DFT results

* Mo3AlGa2Sb3 (Fmm2): r²SCAN formation enthalpy -0.07 eV atom⁻¹
* F₆LiTlZr (P312), +3% isotropic strain within the (0001) plane: r²SCAN min. optical phonon freq. at Γ (imag. as negative) 47.93 1/cm, mean high-frequency relative permittivity 2.271, directionally averaged long-wavelength refractive index 1.507, double refraction (ne − no) 0.014
* RuSe₂ (C2/m), strained +3.6% in shear between [001] and [010]: rVV10 min. optical phonon freq. at Γ (imag. as negative) 96.35 1/cm
* ordered CuAl₀.₅Ga₀.₅Te₂ (I4̄): PET-OMat-S (machine-learned potential) V/N 28.1 Å³ per atom